Computed values

| Formula | Method | Formation energy from the elements [eV per atom] |
|---|---|---|
| bcc vanadium metal | PBEsol | 0.0 |